Simulation summary

HSE06 hybrid DFT predicts that Li2PbGeSe4 (I-42m) has a calculated minimum direct energy gap of 2.50 eV, a calculated energy gap including spin-orbit interaction of 1.51 eV and a calculated smallest direct gap including spin–orbit coupling (SOC) of 1.60 eV. GW (G0W0 from r2SCAN) predicts that AgSc₅S₈ (#216) has a calculated minimum direct energy gap of 2.84 eV, a quasiparticle weight at the valence band maximum of 0.75, a Z factor at the conduction band edge of 0.75, a calculated energy gap including spin-orbit interaction of 2.84 eV and a calculated smallest direct gap including spin–orbit coupling (SOC) of 2.84 eV. HSE06 hybrid DFT gives BiCrF₅ (#15) a calculated minimum direct energy gap of 3.48 eV and a calculated energy gap including spin-orbit interaction of 2.87 eV. HSE06 hybrid DFT predicts that Cu₃O₂(BO₃) (#14) has a calculated minimum direct energy gap of 1.14 eV.